Calculated properties

crystal & case & functional & remark & result \\
\hline
amorphous InGaZnO4 generated with a cooling rate of 270 K/ps & O atom (bonded to 2 In and 1 Zn; 2.85 Å from the defect) at interstitial H (charge -1; as a hydroxyl; nearest metals Zn at 2.6 Å, Zn at 2.7 Å, Zn at 2.8 Å, In at 2.9 Å and In at 3.3 Å) & r2SCAN & such values missed their lab check; a learned potential made the glass; metals trap two of the electrons, and in HSE06 such forms are almost never as stable as charge +1; includes a lasting rearrangement of the glass & ¹⁷O quadrupole coupling constant (C_Q) 4.25 MHz; asymmetry η_Q of the quadrupole coupling tensor 0.28 \\
amorphous SiO2 with 4.1 OH per nm² & etch step (*O)SiF3 + CF2(g) → SiF3-CF2-*O (CF2 inserting into the Si-O back bond; once the site has reacted with 2 HF), at a site where one Si atom starts bonded to F at 1.56, F at 1.57, F at 1.57, O at 1.60 Å, 1.45 nm² cell & RPBE//r2SCAN+rVV10 & r2SCAN+rVV10 missed its lab check on barriers; one patch of a glass that a learned potential made; one site of one small amorphous model; the surface is metastable, as it has a lower form & energy barrier from the adsorbed state 0.76 eV; apparent activation barrier relative to the separated reactants 0.71 eV; E_b,rev 1.21 eV \\